DFT results

compound & symmetry & system & theory & remark & result \\
\hline
stannite copper cadmium germanium sulfide & - & - & r²SCAN & - & Fröhlich α for holes 0.61; Fröhlich α for electrons 0.25 \\
monoclinic Fr$_{2}$Ti$_{2}$O$_{5}$ & No. 12 & at 600 K & r2SCAN+U & - & percentage ratio of third-order to harmonic forces under classical thermal sampling 22; percent of heat-carrying phonon scattering due to four-phonon processes 23; percent of lattice heat conduction due to interband phonon tunneling 23 \\
wurtsalt ZnZrN2 & P3m1 & at 600 K & r²SCAN & - & percentage ratio of third-order to harmonic forces under classical thermal sampling 22; percent of heat-carrying phonon scattering due to four-phonon processes 17; percent of lattice heat conduction due to interband phonon tunneling 11 \\
orthorhombic BaCe$_{2}$O$_{4}$ & No. 62 & at 300 K & r2SCAN+U & - & intragrain lattice thermal conductivity along a for a grain size of 100 nm 1.5 W/(m·K); lattice thermal conductivity along the b axis within a single 100 nm grain 3.3 W/(m·K); κ$_{L}$ along c in a single 100 nm grain 1.4 W/(m·K) \\
orthorhombic ordered Ba$_{0.75}$Sr$_{0.25}$SnO$_{3}$ & No. 47 & - & r²SCAN & - & energy above the convex hull 10 meV/atom; cohesive energy per atom 5.21 eV/atom; crystal density 6.96 g/cm³; formation energy per atom including spin-orbit coupling -2.453 eV/atom \\
Ca2TiWO6 & P21/c & - & r2SCAN+U and HSE06 & - & static ε$_{r}$ 32 \\
orthorhombic Ba$_{2}$Sr$_{2}$Y$_{2}$Cu$_{6}$O$_{13}$ & No. 42 & at 300 K & r²SCAN & - & κ-weighted median phonon group velocity for transport along the least conductive direction 2.1 km/s; median τ of heat-carrying phonons along the direction of lowest κ 11 ps \\
Pt2ZrIn & Fm-3m & - & r²SCAN & has imaginary modes; without LO-TO splitting & highest-frequency Γ mode without LO–TO splitting 164 1/cm \\